DFT results

compound; symmetry; method; result
tetragonal NbV₅Sb₂; P-4m2; r²SCAN; "Sb 5p PDOS per atom integrated over occupied states 3.6; EF-referenced center of mass of the occupied Sb 5p partial DOS -4.42 eV"
CoSbS3; Pnma; r²SCAN; "B/G ratio 1.43; longitudinal elastic wave velocity (vl) 4.43 km s⁻¹; S-wave velocity VS 2.67 km s⁻¹; Debye-averaged speed of sound 2.95 km s⁻¹; TD 330 K; minimum lattice thermal conductivity 0.77 W/(m K)"